Within WC, Si3Ge2C3 (space group Cmm2) (remark: doubtful: it includes the strain energy of another functional's geometry) is found to have a mixing energy relative to Si5C3 and Ge5C3 in the P-43m structure of 26.78 meV atom⁻¹.